Computed values

The (11-20) surface of Ba2Pd6CuP (R-3m) (10.2 Å film) was studied in PBEsol, where its workfunction equals 3.80 eV.

A neutral H interstitial in Rb2Ba3Cu2Sb2S10 (C2/m) (38-atom cell, from the pure elements) was studied in r2SCAN, where its energy of formation equals 0.63 eV.

A Be_Co center in fct CoPt (substituted fraction x = 1/16) was studied in HSE06, where its maximum local spin moment equals 2.429 μ_B.

BaPtPd2Ga4 (R-3m) was studied in SG4, where its DOS near E_F (about ±0.4 eV) equals 0.397 states/eV per atom.

A neutral V_Si center in CaPdAlSi2 (I-4m2) (45 atoms/cell) was studied in SCAN+rVV10, where its DOS near E_F (about ±0.4 eV) equals 0.238 states/eV per atom.

Within PET-OMat-S (machine-learned potential), the (11-20) surface of V4GeSiN2 (P-6m2) (4.4 Å film) is found to have a specific surface energy of 1.90 J/m2.

Within HSE06, Li3Nb2VCo3Al3 (Cc) is found to have a calculated band gap of 0.64 eV.

Within PBEsol, Cu2AlGaO4 (Imm2) is found to have a ΔE_mix vs. P63/mmc CuAlO2 and P63/mmc CuGaO2 of 7.803 meV/atom.

Within r2SCAN, ScMoO2(11-20) (R-3m) (slab thickness = 4.5 Å) (remark: doubtful: a missing or small moment may come from starting with too little spin, or none) is found to have a specific surface energy of 0.90 J/m2.

Within HSE06, Zr4NiGe(100) (I422) (slab thickness = 13.0 Å) is found to have a DOS near E_F (about ±0.2 eV) of 0.848 states/eV per atom.

A Pb_Cr center in cubic Laves phase TaCr2 (substituted fraction x = 1/16) was studied in AM05 (remark: doubtful: it includes the strain energy of another functional's geometry), where its ΔE_sub equals 2.45 eV.

Within r²SCAN+SOC, a Bi_Zr center (8-fold site) in D88 Zr5Si3 (substituted fraction x = 1/20) is found to have a ΔE_sub of 3.54 eV.

MgGaAs(100) (C2) (slab thickness = 7.4 Å) was studied in PBEsol, where its ionisation energy equals 4.55 eV.

A neutral V_O center (next to 1 Ge and 2 Sn) in HfSn2GeO8 (P-4m2) (vs. pure elements, 24 atoms/cell) was studied in r2SCAN, where its energy of formation equals 4.41 eV.

Within HSE06, a neutral Co_Si center (site 2 of 3) in Ca2CoPt3Si4 (P-4m2) (vs. pure elements, 30 atoms/cell) (remark: doubtful: it includes the strain energy of another functional's geometry) is found to have an energy of formation of 0.62 eV.

Within PBEsol, Cs2PdH6 (Fm-3m) is found to have a heat of formation of -0.29 eV per atom.

NaIrS2(11-20) (P-3m1) (slab thickness = 3.6 Å) was studied in HSE06 (remark: doubtful: it includes the strain energy of another functional's geometry), where its specific surface energy equals 1.06 J/m2.

Within r2SCAN, BeCdSn2As4 (I-4) is found to have a heat of formation of -0.21 eV per atom.

ordered Cd0.5Zn0.5Se0.5Te0.5(010) (Cc) (slab thickness = 4.3 Å) was studied in HISS, where its calculated band gap equals 3.34 eV.

Sc6RuCo(100) (I4/mmm) (slab thickness = 6.7 Å) was studied in PBEsol, where its specific surface energy equals 1.39 J/m2.

A 2D form of InGe6Te8 (R-3) (1L) was studied in r²SCAN+rVV10, where its heat of formation equals 0.09 eV per atom.

A Ta_Y center (site 2 of 3) in monoclinic yttrium oxide (substituted fraction x = 1/18) was studied in HSE06, where its calculated largest spacing between adjacent energy levels near the Fermi level equals 4.249 eV, its calculated ε(lowest unoccupied) − ε(highest occupied) equals 0.985 eV, its total spin moment per cell equals 2 μ_B and its maximum local spin moment equals 1.071 μ_B. In the lab, undoped Y2O3 (Ia-3) shows a band gap of 5.6 eV (approximate value).

Within MACE-MPA-0 (machine-learned potential), Co6Al5CdSi3 (P31m) (middle dopant–dopant configuration) is found to have an E(pair) − E(isolated defects) of -0.277 eV.

Within PBEsol, a Pd_Ni center (site 2 of 2) in CoPt4Ni2Cu (P4mm) (with 12.5% palladium) is found to have a DOS near E_F (about ±0.4 eV) of 1.218 states/eV per atom, a spin polarization around the Fermi energy of -33.45 %, a total spin moment per cell of 17.43 μ_B and a maximum local spin moment of 1.954 μ_B.